Simulation summary

MnSc<sub>3</sub>Zr<sub>4</sub>N<sub>8</sub> (C222) by r2SCAN meta-GGA → shear modulus of elasticity 162 GPa, elastic modulus 394 GPa
CaIrGe (P4/nmm) by r2SCAN meta-GGA → mean atomic volume 20.2 Å³/atom
Sr<sub>2</sub>Mg<sub>2</sub>As<sub>2</sub>Se (R-3m) by HSE06 hybrid DFT → calculated E<sub>g</sub>^dir 2.61 eV, calculated E<sub>gap</sub> with SO coupling 1.99 eV
Lu<sub>12</sub>Zr<sub>10</sub>O<sub>34</sub>(BO<sub>4</sub>)(PO<sub>4</sub>) (Cm), (101) surface by r2SCAN meta-GGA (remark: perhaps lowered by a distortion) → E<sub>surf</sub> 1.21 J/m^2
Cu2MoO6 (P42/mnm) by r²SCAN+U → density 5.80 g cm⁻³, energy relative to the most stable decomposition products 116 meV/atom
BaLa2NiO5 (P4/nmm) by r²SCAN+U → shear modulus of elasticity 53 GPa, elastic modulus 135 GPa
TaN (P-62m) by r2SCAN meta-GGA → density 14.25 g cm⁻³, energy relative to the most stable decomposition products -106 meV/atom, E<sub>coh</sub> per atom 7.69 eV/atom, total DOS at the Fermi energy 0.08 per eV per atom; vs expt.: density = 14.36 g/cm³ (hexagonal, theoretical (X-ray) density), cohesive energy = 7.8 eV per atom (hexagonal, atomization enthalpy at 298 K, thermochemical cycle)
BaBi2V4O16 (P-3), (0001) surface by band alignment in G0W0 (on r²SCAN's bands) → IP (G0W0) 10.55 eV, electron affinity χ of the lowest-energy surface from G_0W_0 7.30 eV
HfGe<sub>11</sub>S<sub>24</sub> (P2) by r²SCAN+rVV10 → density 3.39 g cm⁻³, energy relative to the most stable decomposition products 41 meV/atom, E<sub>coh</sub> per atom 3.95 eV/atom
Mg<sub>2</sub>PtGa (Fm-3m), (210) surface by r2SCAN meta-GGA → WF 3.75 eV
B<sub>6</sub>AsN<sub>4</sub> (P-3), (0001) surface by r2SCAN meta-GGA → E<sub>surf</sub> 0.06 J/m^2
Sn6Ge16IrSbO48 (P1) by r²SCANh → calculated E<sub>gap</sub> with SO coupling 1.49 eV, density 5.23 g cm⁻³, energy relative to the most stable decomposition products 91 meV/atom
ordered Ba<sub>0.875</sub>Ca<sub>0.125</sub>O<sub>2</sub> (I-42m) by r2SCAN meta-GGA → net magnetization 0.00 μB/atom
PdK6I4 (R-3c) by r²SCAN+rVV10 → shear modulus of elasticity 6 GPa, elastic modulus 14 GPa
Cd<sub>6</sub>(SH)S<sub>5</sub>Cl (P2<sub>1</sub>/m) by HSE06+D3 → formation energy from the elements -0.73 eV/atom
TaNbO<sub>5</sub> (Pmc2<sub>1</sub>), (001) surface by r²SCAN+rVV10 → E<sub>surf</sub> 0.92 J/m^2
fergusonite LuNbO4 (C2/c), neutral O vacancy by r2SCAN meta-GGA → vacancy-induced Δμ<sub>tot</sub> 0.00 Bohr magnetons
In4AlAs5 (R3m) by r²SCAN+rVV10 → density 5.29 g cm⁻³, energy relative to the most stable decomposition products 16 meV/atom, E<sub>coh</sub> per atom 3.35 eV/atom
CsK<sub>4</sub>Zr<sub>8</sub>W<sub>52</sub>Bi<sub>8</sub> (P4/mmm) by r²SCAN+rVV10 → formation energy from the elements -0.04 eV/atom
Sr<sub>3</sub>Y<sub>8</sub>CuF<sub>32</sub> (P1) by r2SCAN meta-GGA (remark: the magnetic order is undecided) → maximum local magnetic moment 0.78 Bohr magnetons, magnetisation μ<sub>0M</sub> 0.02 T, energy of the lowest non-ferromagnetic order relative to the ferromagnetic state 0.0 meV per magnetic atom
Be3TeSe2 (Cmc21) by r²SCAN+rVV10 → bulk modulus 73 GPa
Ca<sub>2</sub>NBr (R-3m), (10-14) surface by r2SCAN meta-GGA → E<sub>vac</sub> − E<sub>VBM</sub> 3.79 eV
PrSm2TaO7 (Cmcm), ion: O, by: vacancy, directions: 1 by a search for hops corrected in HSE06 (with a learned potential, which alone relaxed some or all structures) (remark: here with no correction for the supercell's size) → HSE06 migration energy for vacancy-mediated O diffusion along the most favorable pathway 1.19 eV
Cu3RuO6 (R-3) by r2SCAN meta-GGA → shear modulus of elasticity 71 GPa, elastic modulus 186 GPa